First-principles data

freestanding ZrO₂ membrane with (-111) faces and 6 cation layers, derived from the monoclinic P21/c polymorph, bare, doped with 1 Al for Zr and 1 F for O per 44 Å² cell, dopants in the outermost cation layer by r2SCAN+rVV10 (remark: not checked against measurements) → min. Al–F dist. 3.10 Å, mean bond-vector change far from the dopant atoms 0.02 Å